First-principles data

Calculations on an ordered Rb0.5Li0.5Cl(100) slab [P4/nmm, no. 129] (11.8 Å thin film) with HSE06 yield a mean nearest-neighbor separation of 2.589 angstrom, a distance between the top and bottom atomic planes of the slab of 9.938 angstrom and a shortest nearest-neighbor distance of 2.275 angstrom.

With r2SCAN, we obtain for a Cr3Pd7(010) slab [C2/m, no. 12] (7.7 Å thin film) (remark: not the ground state) a mean nearest-neighbor separation of 2.592 angstrom, a distance between the top and bottom atomic planes of the slab of 6.035 angstrom and a shortest nearest-neighbor distance of 2.514 angstrom.

With HSE06+D3, we obtain for a nanosheet of ZnB2C8N8 [P-3m1, no. 164] (1L) a mean nearest-neighbor separation of 1.246 angstrom, a thickness between the outermost atoms of 9.955 angstrom and a length of lattice vector a of 7.436 angstrom.

Calculations on the (001) surface of GdBiO4 [P21/c] (11.6 Å film) with PBEsol yield a mean nearest-neighbor separation of 2.110 angstrom, a distance between the top and bottom atomic planes of the slab of 10.47 angstrom and a shortest nearest-neighbor distance of 2.026 angstrom.